| crystal | space group | method | result |
|---|---|---|---|
| Na5LiSi2O7 | P1 | r2SCAN meta-GGA | calculated electronic band gap 4.27 eV |
| Cs2Cu4ClF11 | Pnn2, orthorhombic | r2SCAN meta-GGA | atomic volume 15.6 A^3/atom |